First-principles data

Formula  Case  Theory  Remark  Optical dielectric constant normal to the c-axis  ε∞ parallel to c
wurtzite-structure GaN containing 8.33 at.% calcium and 8.33 at.% titanium relative to total cations  (0001) film at 0% biaxial strain, one quasi-random Ga40Ca4Ti4N48 cell  DFT (PBEsol)  the same calculation in r2SCAN+rVV10 missed its lab check  6.30  6.58
wurtzite-structure GaN containing 37.5 at.% zinc and 12.5 at.% molybdenum relative to total cations  stress-free, one quasi-random Ga24Zn18Mo6N48 cell  hybrid DFT (HSE06)  the same calculation in r2SCAN+rVV10 missed its lab check; only r2SCAN+rVV10 found the lowest electronic state  6.35  6.77
w-GaN:Lu with Lu at 33.3% of cation sites  (0001) film at +2% biaxial strain, one quasi-random Ga32Lu16N48 cell  r2SCAN+rVV10  this method missed its lab check  5.91  6.02
wurtzite ZnO with Ca on 25% of the cation sites  (0001) film at +2% biaxial strain, one quasi-random Zn36Ca12O48 cell  DFT-LDA  the same calculation in r2SCAN+rVV10 missed its lab check  4.36  4.36
wurtzite GaN with Mg on 12.5% of the cation sites and Sn on 12.5% of the cation sites  stress-free, one quasi-random Ga36Mg6Sn6N48 cell  hybrid DFT (HSE06)  the same calculation in r2SCAN+rVV10 missed its lab check  5.22  5.40